Computed values

H5O10P3 (space group No. 1) (spin-restricted) was studied in r²SCAN+rVV10, where its volumetric mass density equals 2.27 g/cm^3 and its cohesive energy of the solid equals 4.60 eV/atom.